Computed values

We ran r²SCAN on PBEsol geometries on randomly distributed F_Rh substitutional defects in RhAl in Pm-3m, no. 221 (concentration 6% on the rhodium sublattice, 2.8 per 100 sites overall) (remark: many defects may have changed form on relaxing) and found that its approximate relative contribution of rhodium to the PDOS at E$_{F}$ is 93 %, its approximate relative contribution of aluminum to the PDOS at E$_{F}$ is 6 % and its approximate relative contribution of fluorine to the PDOS at E$_{F}$ is 1 %.
We ran rev-vdW-DF2 on SiI adsorbate on Ru/Si-terminated RuSi(110) in the CsCl structure (remark: this method missed its lab check) and found that its formation energy w.r.t. SiH$_{4}$(g) + HI(g) + H$_{2}$(g) is -1.61 eV.